According to r2SCAN+rVV10, cation-anion co-doped m-HfO2 (P21/c), Y on 6.25% of cation sites, H on 3.12% of anion sites (no applied stress, one SQS realization with cell contents Hf30Y2O62H2) (remark: not checked against measurements) has a mean optical permittivity of 4.54.
According to LDA, Y+V co-substituted Hf0.5Zr0.5O2 with the tetragonal P42/nmc structure (cation-site fractions: 9.38% Y, 9.38% V) (no applied stress, one SQS realization with cell contents Hf13Zr13Y3V3O64) (remark: not checked against measurements) has a mean optical permittivity of 5.54.
According to r2SCAN+rVV10, monoclinic (P21/c) HfO2 with Y on 12.5% of the cation sites, Ge on 6.25% of the cation sites and compensating vacancies on 3.12% of the O sites (stress-free, one quasi-random Hf26Y4Ge2O62 cell) (remark: not checked against measurements) has a mean optical permittivity of 4.43.
According to LDA, polar orthorhombic (Pca21) HfO2 with La on 12.5% of the cation sites and Mo on 6.25% of the cation sites (stress-free, one quasi-random Hf26La4Mo2O64 cell) (remark: not checked against measurements) has a mean optical permittivity of 5.40.
According to HSE06, monoclinic (P21/c) Hf0.75Zr0.25O2 with Ca on 3.12% of the cation sites and compensating vacancies on 1.56% of the O sites (stress-free, one quasi-random Hf23Zr8CaO63 cell) (remark: not checked against measurements) has a mean optical permittivity of 4.27.
According to HSE06, Ag-doped monoclinic Hf0.5Zr0.5O2 (P21/c) with Ag on 6.25% of cation sites and charge-compensating vacancies on 4.69% of O sites (no applied stress, one SQS realization with cell contents Hf15Zr15Ag2O61) (remark: not checked against measurements) has a mean optical permittivity of 4.35.
According to r2SCAN+rVV10, Li-doped tetragonal (P42/nmc) Hf0.5Zr0.5O2 with Li on 6.25% of cation sites and compensating vacancies on 4.69% of O sites (no applied stress, one SQS realization with cell contents Hf15Zr15Li2O61) (remark: not checked against measurements; the tetragonal cell is distorted, and is tetragonal only on average; the cell is held, and may deform if free; nearer to cubic than to tetragonal) has a mean optical permittivity of 4.74.
According to LDA, tetragonal P42/nmc HfO2 co-doped with Al on 6.25% of cation sites and H on 3.12% of anion sites (no applied stress, one SQS realization with cell contents Hf30Al2O62H2) (remark: not checked against measurements; the tetragonal cell is distorted, and is tetragonal only on average; the cell is held, and may deform if free) has a mean optical permittivity of 5.12.
At the HSE06 level, polar orthorhombic (Pca21) Hf0.5Zr0.5O2 with Tb on 18.8% of the cation sites and compensating vacancies on 4.69% of the O sites (stress-free, one quasi-random Hf13Zr13Tb6O61 cell) (remark: not checked against measurements; the polar phase is strongly distorted; a more distorted form of the stress-free polar phase is lower) shows a mean optical permittivity of 4.37.
At the PBEsol level, HfO2:K (Pca2₁, 6.25% cation-site substitution, 4.69% of O sites vacant for charge balance) (no applied stress, one SQS realization with cell contents Hf30K2O61) (remark: not checked against measurements; the polar phase is strongly distorted) shows a mean optical permittivity of 4.97.
At the HSE06 level, tetragonal (P42/nmc) Hf0.5Zr0.5O2 with Sr on 3.12% of the cation sites and Ta on 6.25% of the cation sites (stress-free, one quasi-random Zr15Hf14Ta2SrO64 cell) (remark: not checked against measurements; the tetragonal cell is distorted, and is tetragonal only on average) shows a mean optical permittivity of 4.60.
According to HSE06, tetragonal (P42/nmc) Hf0.25Zr0.75O2 with Ti on 3.12% of the cation sites (stress-free, one quasi-random Zr24Hf7TiO64 cell) (remark: not checked against measurements) has a mean optical permittivity of 4.70.
At the PBEsol level, t-ZrO2 (P42/nmc) doped with N and Cl at 1.56% and 1.56% of the anion positions, respectively (variable-cell relaxation to zero stress, Zr32O62NCl supercell) (remark: not checked against measurements; the tetragonal cell is distorted, and is tetragonal only on average) shows a mean optical permittivity of 5.60.
According to r2SCAN+rVV10, cation–anion codoped Pca2₁ Hf0.5Zr0.5O2 (Al on 6.25% of cation sites, H on 3.12% of anion sites) (no applied stress, one SQS realization with cell contents Hf15Zr15Al2O62H2) (remark: not checked against measurements) has a mean optical permittivity of 4.83.
According to PBEsol, Ge+Sn co-substituted ZrO2 with the tetragonal P42/nmc structure (cation-site fractions: 3.12% Ge, 3.12% Sn) (no applied stress, one SQS realization with cell contents Zr30GeSnO64) (remark: not checked against measurements) has a mean optical permittivity of 5.53.
According to HSE06, Ge+Sn co-substituted ZrO2 with the tetragonal P42/nmc structure (cation-site fractions: 6.25% Ge, 6.25% Sn) (no applied stress, one SQS realization with cell contents Zr28Ge2Sn2O64) (remark: not checked against measurements; the tetragonal cell is distorted, and is tetragonal only on average; the cell is held, and may deform if free) has a mean optical permittivity of 4.58.
According to PBEsol, polar Pca2₁ Hf0.5Zr0.5O2 with cation-site fractions of 6.25% Sr and 12.5% Nb (no applied stress, one SQS realization with cell contents Hf13Zr13Nb4Sr2O64) (remark: not checked against measurements) has a mean optical permittivity of 5.47.